* gas-phase dissociative ionization e⁻ + SnCl3(OMe) → SnCl2(OMe)⁺ + Cl + 2 e⁻: ωB97M-V//ωB97X-D3(BJ) (remark: not checked against measurements) thermodynamic threshold energy at 0 K 11.92 eV
* gas-phase dissociative electron attachment e⁻ + BMe(NMe2)2 → B(NMe2)2⁻ + CH3: PBE0-D3(BJ)//ωB97X-D3(BJ) (remark: not checked against measurements) thermodynamic threshold energy at 0 K 4.36 eV
* gas-phase DI channel e⁻ + C3F3 → 2e⁻ + CFCCF⁺ + F, parent molecule: trifluoropropargyl radical: B2GP-PLYP-D3(BJ)//ωB97X-D3(BJ) (remark: not checked against measurements) thermodynamic threshold energy at 0 K 13.43 eV
* the gas-phase dissociative ionization e⁻ + CoF2(OH) → CoF(OH)⁺ + F + 2 e⁻: CCSD(T)//ωB97X-D3(BJ) (remark: not checked against measurements) thermodynamic threshold energy at 0 K 13.38 eV
* gas-phase dissociative electron attachment e⁻ + TeH(NHMe) → TeH + NHMe⁻: CCSD(T)//ωB97X-D3(BJ) (remark: not checked against measurements) thermodynamic threshold energy at 0 K 1.46 eV
* gas-phase dissociative ionization e⁻ + Rh(allyl)(CO) → Rh(CO)⁺ + allyl + 2 e⁻: r²SCAN-D4//ωB97X-D3(BJ) (remark: not checked against measurements) thermodynamic threshold energy at 0 K 10.86 eV
* MoI + Cl⁻ channel of DEA to gaseous MoClI: ωB97M-V//ωB97X-D3(BJ) (remark: not checked against measurements) thermodynamic threshold energy at 0 K 0.25 eV
* gas-phase DI channel e⁻ + WO2F2 → 2e⁻ + WOF2⁺ + O: ωB97M-V//ωB97X-D3(BJ) (remark: not checked against measurements) thermodynamic threshold energy at 0 K 16.17 eV
* the gas-phase ion-pair formation e⁻ + HfCl2Br → HfClBr⁺ + Cl⁻ + e⁻: PBE0-D3(BJ)//ωB97X-D3(BJ) (remark: not checked against measurements) thermodynamic threshold energy at 0 K 9.06 eV
* gas-phase dissociative ionization e⁻ + ZnCl2(NMe3) → ZnCl(NMe3) + Cl⁺ + 2 e⁻: B2GP-PLYP-D3(BJ)//ωB97X-D3(BJ) (remark: not checked against measurements) thermodynamic threshold energy at 0 K 17.53 eV
* gas-phase ion-pair formation e⁻ + SiMeI2 → SiMeI⁺ + I⁻ + e⁻: PBE0-D3(BJ)//ωB97X-D3(BJ) (remark: not checked against measurements) thermodynamic threshold energy at 0 K 7.31 eV
* Cl⁺ fragment ion production via e⁻ + MoHCl4 → MoHCl3 + Cl⁺ + 2e⁻ in the gas phase: CCSD(T)//ωB97X-D3(BJ) (remark: not checked against measurements) thermodynamic threshold energy at 0 K 15.18 eV
* gas-phase dissociative ionization e⁻ + ZnHMe → ZnH + CH3⁺ + 2 e⁻: r²SCAN-D4//ωB97X-D3(BJ) (remark: not checked against measurements) thermodynamic threshold energy at 0 K 13.06 eV
* gas-phase dissociative electron attachment e⁻ + c-C4H3F5 → C4H3F4 (SMILES F[C]1CC(F)C1(F)F) + F⁻, parent molecule: 1,1,2,2,3-pentafluorocyclobutane: r²SCAN-D4//ωB97X-D3(BJ) (remark: not checked against measurements) thermodynamic threshold energy at 0 K 1.61 eV
* gas-phase dissociative ionization e⁻ + CuCl(SMe2) → Cu(SMe2) + Cl⁺ + 2 e⁻: r²SCAN-D4//ωB97X-D3(BJ) (remark: not checked against measurements) thermodynamic threshold energy at 0 K 18.06 eV
* the gas-phase dissociative ionization e⁻ + ZrCl3(Me-amd) → ZrCl2(Me-amd) + Cl⁺ + 2 e⁻, Me-amd: N,N'-dimethylacetamidinato: B2GP-PLYP-D3(BJ)//ωB97X-D3(BJ) (remark: not checked against measurements) thermodynamic threshold energy at 0 K 17.71 eV
* gas-phase dissociative electron attachment e⁻ + YMe2 → YMe + CH3⁻: r²SCAN-D4//ωB97X-D3(BJ) (remark: not checked against measurements) thermodynamic threshold energy at 0 K 2.76 eV
* gas-phase dissociative ionization e⁻ + HfCl3(dmp) → HfCl3 + dmp⁺ (rearranged) + 2 e⁻, dmp: 3-dimethylaminopropyl: ωB97M-V//ωB97X-D3(BJ) (remark: not checked against measurements) thermodynamic threshold energy at 0 K 9.15 eV
* gas-phase dissociative electron attachment e⁻ + Sn(SiMe3)Cl3 → Sn(SiMe3)Cl2⁻ + Cl: PBE0-D3(BJ)//ωB97X-D3(BJ) (remark: not checked against measurements) thermodynamic threshold energy at 0 K 0.99 eV
* gas-phase negative ion formation via e⁻ + InO2 → InO⁻ + O: B2GP-PLYP-D3(BJ)//ωB97X-D3(BJ) (remark: not checked against measurements) thermodynamic threshold energy at 0 K -0.04 eV
* the gas-phase dissociative ionization e⁻ + SnMeF3 → SnF3 + CH3⁺ + 2 e⁻: B2GP-PLYP-D3(BJ)//ωB97X-D3(BJ) (remark: not checked against measurements) thermodynamic threshold energy at 0 K 12.80 eV
* gas-phase dissociative electron attachment e⁻ + Zn(Me-amd)2 → Zn(Me-amd)⁻ (rearranged) + Me-amd, Me-amd: N,N'-dimethylacetamidinato: PBE0-D3(BJ)//ωB97X-D3(BJ) (remark: not checked against measurements) thermodynamic threshold energy at 0 K 2.29 eV
* reaction RuI(CO)4(g) + e⁻ → RuI(CO)3⁻(g) + CO(g): ωB97M-V//ωB97X-D3(BJ) (remark: not checked against measurements) thermodynamic threshold energy at 0 K -1.67 eV
* the gas-phase dissociative electron attachment e⁻ + BCl(OH) → BCl⁻ + OH: ωB97M-V//ωB97X-D3(BJ) (remark: not checked against measurements) thermodynamic threshold energy at 0 K 4.65 eV